Formula, System, Method, Remark, Result
(32-52) twin in MoP (WC prototype), -, DFT-r2SCAN, not checked against measurements, W_sep 3.26 J/m2
Σ3 (77-5)/(-1 -1 11)[1-10] asymmetric tilt grain boundary in fcc Ag, -, RPBE, not checked against measurements; may depend on the cell's size, W_sep 0.96 J/m2
the Σ7 (21-30) twin boundary in WC-type WC, -, DFT-r2SCAN, not checked against measurements, W_sep 5.05 J/m2
the Σ37 (750)[001] symmetric tilt grain boundary in fcc Rh, -, RPBE, not checked against measurements, W_sep 3.14 J/m2
Σ11 (995)/(-3 -3 13)[1-10] asymmetric tilt grain boundary in diamond-cubic Si, -, DFT-HSE06, not checked against measurements; may not be converged, W_sep 2.67 J/m2
Σ3 [1-10] (11-1)_1/(-1-15)_2 asymmetric tilt boundary in a bcc W bicrystal, -, RPBE, not checked against measurements, W_sep 5.71 J/m2
S-intercalated hcp Ru(0001) / hcp Ru(0001) junction at 3.5 S atoms per nm², "written bottom/top, parallel close-packed rows", RPBE, the same calculation in r2SCAN missed its lab check; an idealized interface; the parted faces rebuild, "W_sep,min 3.41 J/m2"
the Σ43 (335)[1-10] symmetric tilt grain boundary in bcc Mo, -, RPBE, not checked against measurements, W_sep 4.17 J/m2